In<sub>5</sub>AlAs<sub>4</sub>P<sub>2</sub> [Pmm2, No. 25], zinc-on-indium substitution (site 2 of 3), sublattice concentration 1/10 | vdW-DF-C09 (remark: doubtful: it includes the strain energy of another functional's geometry) | ΔE<sub>sub</sub>: 0.5 eV
hieratite (KSF), cesium-on-potassium substitution, sublattice concentration 1/8 | RPBE | ΔE<sub>sub</sub>: 0.1 eV
MgSnSSe [R3m], Al substituting for Mg, 1 in 7 | DFT (LDA) | ΔE<sub>sub</sub>: 1.5 eV
ordered Hf<sub>0.25</sub>Ti<sub>0.75</sub>O<sub>2</sub> [P2, No. 3], tin-on-titanium substitution (site 2 of 3), sublattice concentration 1/6 | DFT-PBE (remark: doubtful: it includes the strain energy of another functional's geometry) | ΔE<sub>sub</sub>: 5.0 eV
ordered MgGe<sub>0.5</sub>Si<sub>0.5</sub>O<sub>3</sub> [R3, No. 146], iron-on-germanium substitution, sublattice concentration 1/4 | DFT-PBE | ΔE<sub>sub</sub>: 1.6 eV
ordered Ga<sub>0.25</sub>Al<sub>0.75</sub>N [P-43m, No. 215], oxygen-on-nitrogen substitution, sublattice concentration 1/16 | revTPSS (remark: doubtful: it includes the strain energy of another functional's geometry) | ΔE<sub>sub</sub>: -0.7 eV
ReO3-type tungstia, fluorine-on-oxygen substitution, sublattice concentration 1/24 | DFT-PBEsol (remark: doubtful) | ΔE<sub>sub</sub>: -1.5 eV
rocksalt rubidium fluoride [Fm-3m, No. 225], potassium-on-rubidium substitution, sublattice concentration 1/16 | DFT-PBE | ΔE<sub>sub</sub>: -0.1 eV
MgMn<sub>4</sub>O<sub>6</sub> [P-1, No. 2], chromium-on-manganese substitution (site 1 of 2), sublattice concentration 1/12 | r2SCAN+rVV10 (remark: doubtful: it includes the strain energy of another functional's geometry) | ΔE<sub>sub</sub>: 0.2 eV
Li<sub>3</sub>TlTe<sub>3</sub> [Pm-3m, No. 221], lead-on-thallium substitution, sublattice concentration 1/8 | DFT-PBE (remark: doubtful) | ΔE<sub>sub</sub>: -0.3 eV
TiN (titanium(III) nitride) [I4/mmm, No. 139], selenium-on-nitrogen substitution, -0.75% (001) epitaxial strain, dopant fraction 1/16 | DFT-PBEsol | ΔE<sub>sub</sub>: 6.0 eV
stannite Cu2CdSnS4 [I-42m], N substituting for S, 1 in 16 | DFT-PBE | ΔE<sub>sub</sub>: 2.5 eV